Computed values

Compound & Case & Method & Remark & Initial-state O 1s core-level shift (CLS) from the mean O binding energy in the defect-free film [eV] & Initial-state O 1s core-level shift (CLS) from the same atom's binding energy in the pristine structure [eV] \\
\hline
a-InGaZnO$_{4}$ (cooling rate 270 K/ps) & O atom (bonded to 2 In, 1 Ga and 1 Zn; 3.66 Å from the defect) at an O vacancy (charge 0; the missing O was bonded to 2 In and 1 Ga; nearest metals In at 1.7 Å, In at 1.8 Å, Ga at 2.4 Å, Ga at 3.5 Å and In at 3.7 Å) & DFT-r2SCAN & not checked against measurements; a learned potential made the glass; includes a lasting rearrangement of the glass; with the core hole its sign may differ & 0.14 & -0.11 \\